{"compound": "gas-phase reaction GeCl3(OEt) → GeCl3(OH) + C2H4", "method": "transition-state theory on CCSD(T)//PBE0-D3(BJ)", "remark": "not checked against measurements", "log10 k_uni (s⁻¹) in the high-pressure limit at 200 °C": -13.9, "log10 k_uni (s⁻¹) in the high-pressure limit at 300 °C": -9.0, "log10 k_uni (s⁻¹) in the high-pressure limit at 400 °C": -5.6}
{"compound": "Zr(NMe2)4 adsorbed on Mo(110), with half a layer of O in threefold hollows (2×1)", "system": "coverage 0.89 per nm², intact", "method": "vdW-DF2", "remark": "partly dissociated, with a bond stretched by over 18%", "shortest bond length between an Zr atom of the adsorbate and an O atom of the surface [Å]": 2.28}
{"compound": "gaseous PGMEA", "system": "name: 1-methoxy-2-propyl acetate", "method": "binary-encounter-Bethe (BEB) theory on Hartree-Fock orbitals with an ωB97M-V threshold", "remark": "not checked against measurements", "total cross section for ionization by electron impact at 70 eV [Å²]": 17.9, "total cross section for ionization by electron impact at 100 eV [Å²]": 18.1, "total cross section for ionization by electron impact at 200 eV [Å²]": 15.0, "total cross section for ionization by electron impact at 500 eV [Å²]": 9.12, "total cross section for ionization by electron impact at 1000 eV [Å²]": 5.61}
{"compound": "t-ZrO2", "system": "Sc(Zr) defect", "method": "HSE06", "nearest-neighbor Sc-O distance (charge state +1) [Å]": 2.01, "Sc dopant offset from the lattice site at q = +1 [Å]": 0.30}
{"compound": "amorphous SiO2 with 4.1 OH per nm²", "system": "reaction O-H* + HfCp2Cl2 → O-Hf(C5H5)2Cl* + HCl (HfCp2Cl2 = dichlorobis(cyclopentadienyl)hafnium) at a full inhibitor layer of bis(dimethylamino)dimethylsilane (bound by SiMe2(NMe2)2 + H* → SiC4H12N* + C2H7N; 2.1 per nm²), 1.45 nm² cell", "method": "optB88-vdW//r2SCAN+rVV10", "remark": "not checked against measurements; one patch of a glass that a learned potential made; the slab has a lower form", "reaction energy from the separated reactants to the adsorbed products [eV]": 0.66, "reaction energy to the fully separated products, referenced to the separated reactants [eV]": 0.89}
{"compound": "HfSiO4", "space_group": "I41/amd", "system": "Ge(Hf) defect, in its lowest form at each charge", "method": "DD-r2SCAN", "remark": "not checked against measurements", "minimum principal component of the elastic dipole tensor for q = 0 (positive = expansive) [eV]": -19.8, "intermediate eigenvalue of the elastic dipole tensor in charge state 0 (positive for lattice expansion) [eV]": -15.7, "highest principal component of the elastic dipole tensor, P_max (charge state 0, positive for expansion of the host) [eV]": -1.0}
{"compound": "a-InGaZnO4 obtained at a quenching rate of 3 K ps⁻¹", "system": "O atom (bonded to 2 In, 1 Ga and 1 Zn; 3.38 Å from the defect) at an O vacancy (charge 0; the missing O was bonded to 3 In; nearest metals In at 1.7 Å, In at 2.1 Å, In at 2.4 Å, Ga at 2.9 Å and Ga at 3.5 Å)", "method": "LAK on r2SCAN geometries", "remark": "such values missed their lab check; a learned potential made the glass", "C_Q(¹⁷O) [MHz]": -1.67}
{"compound": "eighth transition state in the aqueous oxidation of the Si-Sn bond of SiF3-SnH3 (a cluster model of SiGeSn) by HO2⁻", "system": "3 further explicit waters, etchant at 1 mol/L, multistep oxidation; at this point: Sn-O forms, Si-Sn breaks and O-O breaks", "method": "ωB97M-V/SMD//B3LYP-D4", "Si-Sn WBO (bond to leaving group)": 0.57, "IAO-derived charge of the silicon center [e]": 1.78, "IAO charge on the leaving Sn [e]": 0.34}
{"compound": "corundum (Al2O3)", "system": "O(i) defect, net spin 1 μB at charge -1 and 0 μB at charge -2", "method": "DD-r2SCAN", "remark": "one charge is never the lowest (negative U); such values missed their lab check", "luminescence band width at 0 K for capture of an electron by the defect with charge -1 [eV]": 0.88, "full width at half maximum of the emission band at 0 K for hole capture at charge -2 [eV]": 0.80}
{"compound": "anatase cell of 8 TiO2 units with 1 In and 1 V occupying Ti positions", "system": "lowest arrangement found, stress-free, space group Cmm2", "method": "r2SCAN+rVV10", "remark": "not checked against measurements", "mean Ti–X distance (X = bonded atom) [Å]": 1.939, "effective coordination number (ECN) of titanium": 5.8, "mean In–X distance (X = bonded atom) [Å]": 2.144, "effective coordination number (ECN) of indium": 5.8, "mean V–X distance (X = bonded atom) [Å]": 1.798, "effective coordination number (ECN) of vanadium": 4.9}
{"compound": "AlMe3 adsorbed on bare β-Si3N4(0001)", "system": "coverage 0.67 per nm², intact", "method": "r2SCAN+rVV10", "remark": "the surface is metastable, as it has a lower form; at best metastable, as a reacted form is lower in r2SCAN+rVV10", "shortest bond length between an C atom of the adsorbate and an Si atom of the surface [Å]": 1.93, "shortest bond length between an Al atom of the adsorbate and an N atom of the surface [Å]": 1.87, "maximum adsorption-induced Al–C bond length change [Å]": 0.237, "maximum adsorption-induced C–H bond length change [Å]": 0.031}
{"compound": "aqueous-phase reaction of H2O with GeH2(GeH3)-GeH3 (Ge cluster model) that breaks the Ge-Ge bond", "system": "3 further explicit waters, in pure water, an alternative to the lowest path found, direct path with no adduct", "method": "r2SCAN-D4/SMD//B3LYP-D4", "remark": "this method missed its lab check; the vibrations don't confirm a saddle; ωB97M-V's barriers for Ge and SiGe are far above those from measured etch rates", "free energy of activation ΔG_act (25 °C, max. rise from reactants or any prior minimum) [kJ/mol]": 165.3}
{"compound": "B4C", "space_group": "Cm", "system": "Sb(C) defect, on the 2a site with 6 B neighbours at a mean 1.74 Å, with the pure elements as reservoirs", "method": "HSE06", "remark": "not checked against measurements", "midgap formation energy [eV]": 6.28, "favoured charge state with the Fermi energy at the middle of the band gap [e]": 1, "E_form at the VBM (q = +1) [eV]": 4.38, "E_form at the VBM (q = -1) [eV]": 10.17}
{"compound": "RhCl2* → RhCl* + Cl* on Rh(111)", "method": "rev-vdW-DF2", "stretched Rh-Cl bond length in the TS geometry (bond breaking) [Å]": 3.07, "magnitude of the imaginary vibrational wavenumber at the saddle point, slab kept rigid [cm^-1]": 55, "net atomic Bader charges summed over the adsorbate in the transition state [e]": -0.53, "ZPE difference between transition state and initial state [eV]": -0.01}
{"compound": "AlH2(CH3)* → AlH2* + CH3* on Al-terminated Al3Ta(110)", "method": "rev-vdW-DF2", "stretched Al-C bond length in the TS geometry (bond breaking) [Å]": 2.69, "magnitude of the imaginary vibrational wavenumber at the saddle point, slab kept rigid [cm^-1]": 211, "net atomic Bader charges summed over the adsorbate in the transition state [e]": -1.01, "ZPE difference between transition state and initial state [eV]": -0.10}
{"compound": "gas-phase negative ion formation via e⁻ + GeH2Br → GeHBr⁻ + H", "method": "PBE0-D3(BJ)//ωB97X-D3(BJ)", "remark": "not checked against measurements", "thermochemical threshold at 0 K [eV]": 0.48}